Simulation summary

[hybrid DFT (HSE06)] Hf0.75Zr0.25O2 (Pca2₁) doped with Ti at 3.12% of the cation sublattice, fully relaxed, one Hf23Zr8TiO64 special quasirandom structure (SQS), single-domain, x_1 along the long axis and x_3 along P, with P referenced to fluorite (remark: not checked against measurements): piezoelectric constant d33 = -2.1 pm/V, piezoelectric constant d31 = -6.4 pm/V, piezoelectric constant d32 = -1.9 pm/V, piezoelectric constant d15 = -5.7 pm/V, piezoelectric constant d24 = 5.3 pm/V, piezoelectric constant d33,f of a clamped film (along c) = -4.00 pm/V